First-principles data

Compound  Symmetry  Functional  Field gradient Vzz (Ca) [×10²¹ V/m²]  Field gradient's asymmetry (Ca)  Quadrupole coupling size (Ca) [MHz]  Highest NQR line (Ca) [MHz]  Field gradient Vzz (La) [×10²¹ V/m²]  Field gradient's asymmetry (La)
CaLa2Pt9  #166  r²SCAN  4.13  0.00  4.08  0.874  1.51  0.00